DFT results

Task: estimate the PBEsol on HSE06 geometries result for a Rh_{i} center in beta-Si3N4 (charge -2, spin 1/2, about C3h symmetry, nucleus: Si with 4 N at 1.72 to 1.74 Å, 6.05 Å from the atom with the most spin, mean of 6 alike) (remark: this charge is never the stable one).
Answer: net spin on the atom (in its Voronoi cell) 0.001 electrons